Task: estimate the r2SCAN+U (on a learned potential's structures, which DFT didn't relax again where its forces were small, with any size correction from that potential's own relaxations) result for rutile CoF$_2$.
Answer: 3D percolation barrier for vacancy-mediated F migration 0.596 eV

Q: What does r2SCAN+U (on a learned potential's structures, which DFT didn't relax again where its forces were small, with any size correction from that potential's own relaxations) give for Cs2Cu3NiF10 (P-1) (remark: here with no correction for the supercell's size)?
A: The 3D percolation barrier for vacancy-mediated F migration is 0.841 eV.

Task: estimate the r2SCAN+U (on a learned potential's structures, which DFT didn't relax again where its forces were small, with any size correction from that potential's own relaxations) result for CuF$_6$Sr$_2$ (#64) (remark: here with no correction for the supercell's size).
Answer: 3D percolation barrier for vacancy-mediated F migration 0.75 eV

Q: What does r2SCAN (on a learned potential's structures, which DFT didn't relax again where its forces were small, with any size correction from that potential's own relaxations) give for AlF$_5$K$_2$ (#123)?
A: The 3D percolation barrier for vacancy-mediated F migration is 1.413 eV.

Task: estimate the r2SCAN (on a learned potential's structures, which DFT didn't relax again where its forces were small, with any size correction from that potential's own relaxations) result for F$_4$MnNa (#14) (ion: F, by: vacancy, directions: 3).
Answer: 3D percolation barrier for vacancy-mediated F migration 1.372 eV